Formula	Symmetry	System	Method	Remark	Result	lab value
La3Pb	#221	-	PBE+D3(BJ)	doubtful	Fermi velocity averaged over the Fermi surface 3.102 10⁵ m/s	-
Ga2SbBi	#99	under 6 GPa pressure	PBE+D3+SOC	doubtful	Fermi velocity averaged over the Fermi surface 6.634 10⁵ m/s	-
Ag	Im-3m	-	PBEsol	-	Fermi velocity averaged over the Fermi surface 13.76 10⁵ m/s; free-carrier plasma energy averaged over all directions 9.276 eV; ⟨ρλ⟩ (orientational average) 8.124 10⁻¹⁶ Ω m²; energy per atom referenced to the P63/mmc structure 39.20 meV atom⁻¹	Ag (Fm-3m): plasma energy = 8.88 eV (Drude fit to reflectance)
IrRhCo2	P3m1	-	revTPSS	-	Fermi velocity averaged over the Fermi surface 3.533 10⁵ m/s; near-EF spin polarization 1.00 %; max. atomic spin moment ms 1.761 μ_B	-
Mo3Pd	Pm-3m	-	SCAN	doubtful	Fermi velocity averaged over the Fermi surface 6.008 10⁵ m/s	-
CdPbAs2	P-4m2	-	PBE	-	Fermi velocity averaged over the Fermi surface 4.009 10⁵ m/s; polycrystalline shear modulus in the Voigt-Reuss-Hill approximation 16.62 GPa; polycrystalline Young's modulus (Hill) 44.10 GPa; elastic tensor component C11 66.57 GPa; elastic tensor component C12 26.26 GPa; elastic tensor component C13 35.05 GPa	-
TiNbN2	#123	-	PBEsol	doubtful	Fermi velocity averaged over the Fermi surface 7.686 10⁵ m/s	-
LaY	#156	sheared by +1.5% between the [1-100] and [11-20] axes	PBE	doubtful	Fermi velocity averaged over the Fermi surface 2.227 10⁵ m/s	-
Cu2InSn	P4/mmm	on the lattice of Ag2InSn	PBEsol	-	Fermi velocity averaged over the Fermi surface 10.72 10⁵ m/s	-
Li2InHg	#225	under 2 GPa pressure	PBEsol	doubtful	Fermi velocity averaged over the Fermi surface 12.97 10⁵ m/s	-
InSe	#194	-	PBEsol	doubtful	Fermi velocity averaged over the Fermi surface 6.473 10⁵ m/s	-
Li2PdCd	#225	keeping the Li2PdAg lattice	PBE	doubtful	Fermi velocity averaged over the Fermi surface 9.037 10⁵ m/s	-